r2SCAN run on Ni3Pt2Ga10 (space group R-3m) finished: atomic volume = 15.8 Å3/atom
r²SCAN+rVV10 run on NaHoGe₂Te₄ (space group No. 166) finished: bulk modulus B0 = 38 GPa